Calculated properties

formula & space group & method & volume [Å³/atom] \\
\hline
Na$_{2}$CuSbS$_{4}$ & Pmm2, no. 25 & PET-OMat-S (machine-learned potential) & 26 \\
Al2SnN & P63/mmc & SG4 & 15 \\